| formula | symmetry | theory | remark | formation energy [eV/atom] |
|---|---|---|---|---|
| Y2CuGa | Fm-3m | DFT-LDA | doubtful: it includes the strain energy of another functional's geometry | -0.41 |
| intermetallic Sc5FeZn4 | P4/mmm | DFT (r2SCAN) | - | -0.31 |
| lanthanum yttrium aluminum oxide La4YAl3O12 | P-1 | DFT (r2SCAN) | - | -3.65 |
| Pt4Hf2Se8Te3S | P1 | r2SCAN+D3(BJ) | doubtful: it includes the strain energy of another functional's geometry | -0.70 |
| intermetallic Hf2TiRu4Al | Pmmm | DFT (PBEsol) | - | -0.73 |
| Pt2NiCu5 | P-4m2 | DFT (PBEsol) | - | -0.10 |
| indium tin telluride In4SnTe5 | I4/mmm | DFT (r2SCAN) | - | -0.35 |
| Co2Hf3Si4 | C2/m | PET-OMat-S (machine-learned potential) | - | -0.76 |
| niobium selenide Nb3Se | Pm-3n | mBEEF | - | -0.17 |
| BaCo2F6 | P-31m | hybrid DFT (HSE06) | - | -3.06 |
| intermetallic TaW2 | P63/mmc | rMS-RPBEl | doubtful: it includes the strain energy of another functional's geometry | 0.10 |
| Sc8TeSe3 | Amm2 | PET-OMat-S (machine-learned potential) | - | -0.89 |